Computed values

When L10 NiFe (+3.6% shear strain between [001] and [100]) is calculated with EAM (force field), the energy relative to the unstrained structure is 4.668 meV/atom and the shear stress is 3.652 GPa.

We ran SevenNet-l3i5 (machine-learned potential) on trigonal GaAlNP in P3m1 (-2.25% uniaxial strain along [11-20], other dimensions held) and found that its energy relative to the unstrained structure is 3.530 meV/atom and its applied uniaxial stress (σ > 0 for tension) is -3.259 GPa.

When monoclinic AlBiO3 in C2/m (+1% biaxial strain in the (001) plane) is calculated with PBEsol, the energy relative to the unstrained structure is 1.264 meV/atom and the average in-plane normal stress (+ tensile, − compressive) is 1.686 GPa.

We ran LDA on tetragonal ZnAl2Se4 in P-42m (+1.5% uniaxial strain along [110]) and found that its energy relative to the unstrained structure is 1.424 meV/atom and its applied uniaxial stress (σ > 0 for tension) is 1.335 GPa.